Simulation summary

(110) CuHf₂Pd surface [No. 123], 4.6 Å thick by hybrid DFT (HSE06) => average DOS within approximately ±0.2 eV of the Fermi level 1.070 states/eV per atom